Calculated properties

At the r2SCAN level, carbon-site phosphorus (P_C) in zinc-blende SiC (substitution level 1/16) (remark: doubtful: it includes the strain energy of another functional's geometry) shows a substitution energy E_sub of 2.46 eV.